{"compound": "Al4Sb3As", "space_group": "P-43m", "system": "Ru on Al's site, an ordered alloy", "method": "r2SCAN+rVV10", "closest ruthenium–arsenic distance, charge state +1 [Å]": 2.41, "off-center distance of the Ru dopant, charge state +1 [Å]": 0.09, "closest ruthenium–arsenic distance, charge state 0 [Å]": 2.44, "off-center distance of the Ru dopant, charge state 0 [Å]": 0.15}